DFT results

(0001)-oriented wurtzite Al₀.₇₅Y₀.₂₅N between shorted (111)-oriented nickel electrodes, tFE = 8 cation layers, ordered alloy (minority-cation zigzag chains), Ni (fcc) strained to the FE, abrupt interfaces, single domain / LDA on r2SCAN+rVV10 geometries (remark: the same calculation in r2SCAN+rVV10 missed its lab check; includes any change in the interface's bonding) / ferroelectric modulation of the electron barrier height (polarisation away from minus towards the electrode): -0.35 eV
polar Pca2_1 Hf₀.₅Zr₀.₅O₂(001) slab between the (111) faces of two rhodium electrodes shorted together, single-domain ordered-alloy film of 8 cation layers, abrupt interfaces, fcc-Rh coherently strained to the film, cubic fluorite as the polarization reference / PBEsol with a finer k-mesh on r2SCAN+rVV10 geometries (remark: the same calculation in r2SCAN+rVV10 missed its lab check; the electrode is strained by up to 5.4%; includes any change in the interface's bonding) / ferroelectric modulation of the electron barrier height (polarisation away from minus towards the electrode): -0.54 eV
(001)-oriented polar orthorhombic Hf₀.₅Zr₀.₅O₂ (space group Pca2_1) between short-circuited hafnium-terminated HfN(111) electrodes, NaCl-type HfN strained onto a cation-ordered film of 8 cation planes, sharp-interface monodomain model, polarization relative to the cubic CaF₂-type structure / PBEsol on r2SCAN+rVV10 geometries (remark: the same calculation in r2SCAN+rVV10 missed its lab check; the electrode is strained by up to 5.3%; includes any change in the interface's bonding) / ferroelectric modulation of the electron barrier height (polarisation away from minus towards the electrode): 0.48 eV
(001)-oriented polar orthorhombic ZrO₂ (space group Pca2_1) between short-circuited titanium-terminated TiN(111) electrodes, 8 cation planes thick, rock-salt TiN strained to fit the film, abrupt single-domain model, polarization counted from cubic fluorite, with 1 O added for each outermost cation at its top interface, at the bottom electrode / LDA on r2SCAN+rVV10 geometries (remark: the same calculation in r2SCAN+rVV10 missed its lab check; includes any change in the interface's bonding) / ferroelectric modulation of the electron barrier height (polarisation away from minus towards the electrode): 0.30 eV
a shorted capacitor of polar (Pca21) Hf0.5Zr0.5O2 (001) between N-ended TiN(111) electrodes, 8 cation planes thick, ordered alloy, rock-salt TiN strained to fit the film, abrupt single-domain model, polarization counted from cubic fluorite, with 1/2 O removed for each outermost cation at its top interface, at the top electrode / TASK on r2SCAN+rVV10 geometries (remark: the same calculation in r2SCAN+rVV10 missed its lab check; an electrode reconstructed; includes any change in the interface's bonding) / ferroelectric modulation of the electron barrier height (polarisation away from minus towards the electrode): -0.24 eV
a shorted capacitor of polar (Pca21) Hf0.5Zr0.5O2 (001) between O-ended RuO2(100) electrodes, 8 cation planes thick, ordered alloy, rutile RuO2 strained to fit the film, abrupt single-domain model, polarization counted from cubic fluorite, with 1/2 H added for each outermost cation at its top interface, at the bottom electrode / PBEsol with a finer k-mesh on r2SCAN+rVV10 geometries (remark: the same calculation in r2SCAN+rVV10 missed its lab check; an electrode reconstructed; sensitive to spin; includes any change in the interface's bonding) / ferroelectric modulation of the electron barrier height (polarisation away from minus towards the electrode): 1.45 eV
a shorted capacitor of polar (Pca21) Hf0.5Zr0.5O2 (111) between Ru(0001) electrodes, 6 cation planes thick, ordered alloy, hcp Ru strained to fit the film, single domain, polarization counted from cubic fluorite, with Ga in place of all the outermost cations and 1/2 O removed for each outermost cation at its top interface, at the top electrode / LDA on r2SCAN+rVV10 geometries (remark: the same calculation in r2SCAN+rVV10 missed its lab check; an interface reacted; includes any change in the interface's bonding) / ferroelectric modulation of the electron barrier height (polarisation away from minus towards the electrode): -0.44 eV
(001)-oriented polar orthorhombic Hf₀.₅Zr₀.₅O₂ (space group Pca2_1) between short-circuited tantalum-terminated TaN(111) electrodes, 8 cation planes thick, ordered alloy, rock-salt TaN strained to fit the film, abrupt single-domain model, polarization counted from cubic fluorite, with 1/2 O removed and 1/2 N added for each outermost cation at its top interface, at the top electrode / LDA on r2SCAN+rVV10 geometries (remark: the same calculation in r2SCAN+rVV10 missed its lab check; an electrode reconstructed; a band edge is near the Fermi level in r2SCAN+rVV10, so carriers may spill into the film; electrons in the film probably pin an interface's barrier; includes any change in the interface's bonding) / ferroelectric modulation of the electron barrier height (polarisation away from minus towards the electrode): 0.94 eV
a shorted capacitor of polar (Pca21) HfO2 (001) between Ti-ended TiN(111) electrodes, 8 cation planes thick, rock-salt TiN strained to fit the film, abrupt single-domain model, polarization counted from cubic fluorite, with 1/2 F added for each outermost cation at its top interface, at the top electrode / r2SCAN+rVV10 (remark: this method missed its lab check; includes any change in the interface's bonding) / ferroelectric modulation of the electron barrier height (polarisation away from minus towards the electrode): 0.54 eV / effective screening length λ: 0.045 Å
polar Pca2_1 HfO₂(001) slab between the (110) faces of two molybdenum electrodes shorted together, 8 cation planes thick, bcc Mo strained to fit the film, abrupt single-domain model, polarization counted from cubic fluorite, with 1 O removed for each outermost cation at its top interface, at the top electrode / PBEsol on r2SCAN+rVV10 geometries (remark: the same calculation in r2SCAN+rVV10 missed its lab check; includes any change in the interface's bonding) / ferroelectric modulation of the electron barrier height (polarisation away from minus towards the electrode): 0.87 eV
(001)-oriented polar orthorhombic Hf₀.₅Zr₀.₅O₂ film (space group Pca2_1) between two short-circuited RuAl(110) electrodes, 8 cation planes thick, ordered alloy, CsCl-type RuAl strained to fit the film, abrupt single-domain model, polarization counted from cubic fluorite, with 1 O added for each outermost cation at its top interface, at the bottom electrode / PBEsol with a finer k-mesh on r2SCAN+rVV10 geometries (remark: the same calculation in r2SCAN+rVV10 missed its lab check; an electrode reconstructed; includes any change in the interface's bonding) / ferroelectric modulation of the electron barrier height (polarisation away from minus towards the electrode): -0.12 eV
polar Pca2_1 Hf₀.₅Zr₀.₅O₂(001) slab between the (110) faces of two molybdenum electrodes shorted together, 8 cation planes thick, ordered alloy, bcc Mo strained to fit the film, abrupt single-domain model, polarization counted from cubic fluorite, with 1/2 O removed and 1/2 F added for each outermost cation at its top interface, at the top electrode / PBEsol on r2SCAN+rVV10 geometries (remark: the same calculation in r2SCAN+rVV10 missed its lab check; includes any change in the interface's bonding) / ferroelectric modulation of the electron barrier height (polarisation away from minus towards the electrode): -0.12 eV
polar Pca2_1 Hf₀.₅Zr₀.₅O₂(001) slab between the (110) faces of two tungsten electrodes shorted together, 8 cation planes thick, ordered alloy, bcc W strained to fit the film, single domain, polarization counted from cubic fluorite, with Ga in place of all the outermost cations and 1/2 O removed for each outermost cation at its top interface, at the top electrode / r2SCAN+rVV10 (remark: this method missed its lab check; an interface reacted; includes any change in the interface's bonding) / ferroelectric modulation of the electron barrier height (polarisation away from minus towards the electrode): 1.04 eV / effective screening length λ: 0.090 Å
a shorted capacitor of polar (Pca21) Hf0.5Zr0.5O2 (111) between Pt(111) electrodes, 6 cation planes thick, ordered alloy, fcc Pt strained to fit the film, abrupt single-domain model, polarization counted from cubic fluorite, with 1/2 N added for each outermost cation at its top interface, at the top electrode / TASK on r2SCAN+rVV10 geometries (remark: the same calculation in r2SCAN+rVV10 missed its lab check; an electrode reconstructed; includes any change in the interface's bonding) / ferroelectric modulation of the electron barrier height (polarisation away from minus towards the electrode): 0.86 eV
FE Hf₀.₅Zr₀.₅O₂(001) (Pca2_1) between Si-terminated CoSi₂(001) plates with no voltage across them, 8 cation planes thick, ordered alloy, fluorite-type CoSi2 strained to fit the film, abrupt single-domain model, polarization counted from cubic fluorite, with 1/2 O added for each outermost cation at its top interface, at the bottom electrode / PBEsol with a finer k-mesh on r2SCAN+rVV10 geometries (remark: the same calculation in r2SCAN+rVV10 missed its lab check; the electrode is strained by up to 5.1%; includes any change in the interface's bonding) / ferroelectric modulation of the electron barrier height (polarisation away from minus towards the electrode): -0.25 eV
polar Pca2_1 ZrO₂(001) slab between the (110) faces of two molybdenum electrodes shorted together, 8 cation planes thick, bcc Mo strained to fit the film, abrupt single-domain model, polarization counted from cubic fluorite, with 1 O added for each outermost cation at its top interface, at the bottom electrode / RPBE on r2SCAN+rVV10 geometries (remark: the same calculation in r2SCAN+rVV10 missed its lab check; includes any change in the interface's bonding) / ferroelectric modulation of the electron barrier height (polarisation away from minus towards the electrode): 0.00 eV
(0001)-oriented wurtzite Al₀.₆₇Sc₀.₃₃N between shorted (110)-oriented molybdenum electrodes, 8 cation planes thick, ordered alloy with zigzag chains of the rarer cation, bcc Mo strained to fit the film, abrupt single-domain model, with Nb in place of the metal of the electrode's first plane at its top interface, at the top electrode / TASK on r2SCAN+rVV10 geometries (remark: the same calculation in r2SCAN+rVV10 missed its lab check; includes any change in the interface's bonding) / ferroelectric modulation of the electron barrier height (polarisation away from minus towards the electrode): -0.77 eV
polar Pca2_1 Hf₀.₅Zr₀.₅O₂(001) slab between the (111) faces of two palladium electrodes shorted together, single-domain ordered-alloy film of 8 cation layers, abrupt interfaces, fcc-Pd coherently strained to the film, cubic fluorite as the polarization reference / PBEsol with a finer k-mesh on r2SCAN+rVV10 geometries (remark: the same calculation in r2SCAN+rVV10 missed its lab check; the electrode is strained by up to 5.4%; includes any change in the interface's bonding) / ferroelectric modulation of the electron barrier height (polarisation away from minus towards the electrode): -0.64 eV
a shorted capacitor of wurtzite Al0.86B0.14N (0001) between Nb-ended NbN(111) electrodes, 8 cation planes thick, ordered alloy with zigzag chains of the rarer cation, rock-salt NbN strained to fit the film, single domain / PBEsol with a finer k-mesh on r2SCAN+rVV10 geometries (remark: the same calculation in r2SCAN+rVV10 missed its lab check; an electrode reconstructed; an interface reacted; includes any change in the interface's bonding) / ferroelectric modulation of the electron barrier height (polarisation away from minus towards the electrode): -0.40 eV
shorted parallel-plate capacitor made of (0001)-oriented WZ Al₀.₈₆B₀.₁₄N and (111)-oriented, silicon-terminated CoSi₂ electrodes, 8 cation planes, ordered alloy with zigzag chains of the minority cation, fluorite-type CoSi₂ strained to the film, abrupt single-domain model / PBEsol with a finer k-mesh on r2SCAN+rVV10 geometries (remark: the same calculation in r2SCAN+rVV10 missed its lab check; the electrode is strained by up to 7.1%; an electrode reconstructed; includes any change in the interface's bonding) / ferroelectric modulation of the electron barrier height (polarisation away from minus towards the electrode): -0.24 eV